{"formula": "Pt4In5Ga3", "sg": "P-43m", "xc": "AM05", "remark": "doubtful", "mean density of states in a window of roughly ±0.4 eV centred on E_F [states/eV per atom]": 0.363}
{"formula": "Mo2Se3Te", "sg": "P3m1", "xc": "PBE+D3(BJ)", "cell volume per atom [A^3/atom]": 20.8}
{"formula": "trigonal Hf3SSe5", "sg": "P3m1, No. 156", "xc": "PBE+D3(BJ)", "elastic stiffness constant C33 [GPa]": 46.16, "elastic stiffness constant C44 [GPa]": 13.74, "Poisson's ratio ν_H in the Hill approximation": 0.208}
{"formula": "cubic Mn-Fe-Ni compound MnFeNi6", "sg": "Fm-3m, No. 225", "xc": "DFT (PBE)", "formation energy [eV/atom]": -0.11}
{"formula": "BaTiO2S", "sg": "P4/mmm", "xc": "GW (G₀W₀@PBEsol)", "computed direct band gap [eV]": 1.854}
{"formula": "tetragonal Mn-Fe-Pt compound MnFePt", "sg": "I4mm, No. 107", "xc": "vdW-DF-cx", "mean density of states in a window of roughly ±0.4 eV centred on E_F [states/eV per atom]": 1.142, "largest on-site spin moment [μB]": 2.784}
{"formula": "TaW2MoSe8", "sg": "Pmm2", "xc": "GFN1-xTB (tight binding)", "cell volume per atom [A^3/atom]": 18.8}
{"formula": "ordered Sn0.5Ge0.5Se0.25Te0.75", "case": "two-dimensional (2D) nanosheet, +0.8% biaxial strain in its plane", "xc": "rev-vdW-DF2", "remark": "doubtful", "CBM depth below vacuum [eV]": 3.83}
{"formula": "orthorhombic ordered W0.5Mo0.5", "sg": "Cmmm, No. 65", "case": "+2.4% biaxial strain in the (100) plane", "xc": "DFT-LDA", "remark": "without LO-TO splitting", "highest-frequency Γ mode without LO–TO splitting [cm⁻¹]": 228}
{"formula": "tetragonal ordered SrZr0.5Ti0.5O3", "sg": "P4/mmm, No. 123", "xc": "DFT (PBEsol)", "cell volume per atom [A^3/atom]": 13.0}
{"formula": "monoclinic zinc titanium tin oxide Zn2TiSnO6", "sg": "C2/m, No. 12", "xc": "rigid-ion Morse (force field)", "frequency of the lowest Γ-point optical mode (negative values denote imaginary frequencies) [cm⁻¹]": 106.9}
{"formula": "α-SnO", "sg": "P4/nmm, No. 129", "case": "+3.6% biaxial strain in the (001) plane, other dimensions held", "xc": "DFT-LDA", "computed direct band gap [eV]": 1.857, "experimental value": "unstrained SnO (P4/nmm): smallest direct gap = 2.27 eV"}
{"formula": "trigonal NbWS3Te", "sg": "P3m1, No. 156", "case": "+3% biaxial strain in the (0001) plane", "xc": "r2SCAN+rVV10", "mean density of states in a window of roughly ±0.2 eV centred on E_F [states/eV per atom]": 0.695}
{"formula": "orthorhombic magnesium hafnium oxide MgHf2O5", "sg": "Cmcm, No. 63", "case": "at 5 GPa", "xc": "DFT (PBEsol)", "computed electronic band gap [eV]": 4.92}
{"formula": "trigonal ordered PbSi1.5Ge0.5C2", "sg": "P3m1, No. 156", "xc": "rev-vdW-DF2", "mean density of states in a window of roughly ±0.2 eV centred on E_F [states/eV per atom]": 0.155}
{"formula": "ScCuOTe", "sg": "Pmm2", "xc": "DFT (PBE)", "remark": "without LO-TO splitting", "highest-frequency Γ mode without LO–TO splitting [cm⁻¹]": 396}